r2SCAN gives Ca2YCu2Si2S (R-3m) (spin-orbit: if heavy) a r2SCAN resistivity of a square wire of width 8 nm at 300 K, including any spin-orbit correction of 28.9 micro-ohm cm.

the Boltzmann equation for a metal (r²SCAN, scaled by Ziman's formula, with PBEsol's spin-orbit correction) predicts that tetragonal ZrPdPt2 (P4/mmm) (spin-orbit: if heavy) has a r2SCAN Ziman electron-phonon resistivity at 77 K, SOC-corrected where applicable of 2.24 micro-ohm cm.

r²SCAN+U predicts that Ra2U2O7 (Imma) has a volumetric mass density of 8.72 g/cm3 and a decomposition energy (negative if stable) of -85 meV atom⁻¹.

r²SCAN+rVV10 gives cubic Cs6CdPb8 (Pa-3) a formation energy of -0.31 eV per atom.

r²SCAN0 predicts that rhombohedral CsPr2LuRe2O12 (R-3) (remark: 4f levels left out) has a calculated bandgap of 5.30 eV.

r²SCAN+DMFT at 600 K with no U on the anions and a fixed double counting, paramagnetic, from the conductivity under 0.5 eV predicts that tetragonal CsCo2As2 (I4/mmm) (double counting: fixed, bands: r2scan, kelvin: 600, wavelength: 5000) has a DMFT plasma frequency from the optical conductivity below 0.5 eV of 3.04 eV.

r2SCAN predicts that monoclinic YBiSb2O8 (P2/c) has a formation energy of -2.01 eV per atom.

r²SCAN+rVV10 predicts that tetragonal BiScSe (P4/nmm) has a formation energy of -1.19 eV per atom.